## Mg2Cd2Se3Te (Pm)
SG4 results
hole mass (harmonic mean over directions): 0.303 m_e
shear modulus (Hill average): 13.11 GPa
Young's modulus (Hill average): 35.87 GPa
Poisson's ratio (Hill average): 0.369
longitudinal speed of sound in a polycrystal: 3.688 km/s